MoPt2-type Pt₂W, uniaxial strain ε = -0.75% along [100] by r2SCAN => density of states within about 0.2 eV of the Fermi level 0.532 states/eV per atom, mean Fermi velocity 5.916 10⁵ m/s, energy relative to the unstrained cell 1.011 meV/atom, uniaxial stress, positive in tension -2.991 GPa
tetragonal Ga₂FeTe₄ [P4̄2m, no. 111], -3.6% [001] uniaxial strain, lateral dimensions fixed by PBEsol (remark: not the ground state) => density of states within about 0.2 eV of the Fermi level 0.486 states/eV per atom, spin polarisation near the Fermi level -57.37 %, largest spin moment on one atom 3.008 μB, energy relative to the unstrained cell 6.421 meV/atom, uniaxial stress, positive in tension -1.948 GPa
D022 Al₃V, +1% isotropic strain within the (110) plane by r2SCAN => density of states within about 0.2 eV of the Fermi level 0.217 states/eV per atom, mean Fermi velocity 2.029 10⁵ m/s, energy relative to the unstrained cell 3.056 meV/atom, mean in-plane stress, positive in tension 3.308 GPa
rhombohedral Ge₄C [R3m, no. 160], +1% isotropic strain within the (0001) plane by AM05 => density of states within about 0.2 eV of the Fermi level 0.114 states/eV per atom
tetragonal NiPt₂Nb [I4̄m2, no. 119] by r2SCAN => density of states within about 0.2 eV of the Fermi level 0.487 states/eV per atom, mean Fermi velocity 4.346 10⁵ m/s, Drude plasma energy (mean over directions) 4.426 eV, Drude plasma energy (in the basal plane) 4.508 eV, Drude plasma energy (along c) 4.258 eV, resistivity times mean free path, ρλ (mean over directions) 13.04 10⁻¹⁶ Ω m²
cubic PtMoTi₂ [Fm3̄m, no. 225] by LAK => density of states within about 0.2 eV of the Fermi level 0.309 states/eV per atom, mean Fermi velocity 3.296 10⁵ m/s
Ni3Si2 [R-3m] by PBEsol => density of states within about 0.2 eV of the Fermi level 0.537 states/eV per atom
tetragonal VPb₂O₄ [I4/mmm, no. 139] by rMS-RPBEl => density of states within about 0.2 eV of the Fermi level 0.223 states/eV per atom, spin polarisation near the Fermi level 99.79 %, largest spin moment on one atom 1.075 μB
tetragonal RuV [P4/nmm, no. 129] by AM05 => density of states within about 0.2 eV of the Fermi level 0.835 states/eV per atom, mean Fermi velocity 3.686 10⁵ m/s
rhombohedral V₂CGa [R3̄m, no. 166] by PBEsol => density of states within about 0.2 eV of the Fermi level 0.598 states/eV per atom, mean Fermi velocity 3.235 10⁵ m/s, shear modulus (Hill average) 97.63 GPa, Young's modulus (Hill average) 248.6 GPa, elastic constant C11 347.5 GPa, elastic constant C12 92.37 GPa
tetragonal Zn₂Cu₄Ca [I4/mmm, no. 139], using the CaAg₄Zn₂ cell parameters by HISS => density of states within about 0.2 eV of the Fermi level 0.286 states/eV per atom
orthorhombic Co₂MgCa₂ [Immm, no. 71], using the Ca₂MgRh₂ cell parameters by PBEsol => density of states within about 0.2 eV of the Fermi level 1.002 states/eV per atom, spin polarisation near the Fermi level -59.11 %, largest spin moment on one atom 0.915 μB
tetragonal AlLuY₂O [P4/mmm, no. 123], P = 5 GPa by optB86b-vdW => density of states within about 0.2 eV of the Fermi level 0.548 states/eV per atom
trigonal Ga₂InPSb₂ [P3m1, no. 156], P = 4 GPa by r2SCAN => density of states within about 0.2 eV of the Fermi level 0.070 states/eV per atom
Mo5Pt [Cmmm] by BEEF-vdW => density of states within about 0.2 eV of the Fermi level 1.020 states/eV per atom
Sr2MgZnN [P4/mmm] by vdW-DF3-opt2 => density of states within about 0.2 eV of the Fermi level 0.673 states/eV per atom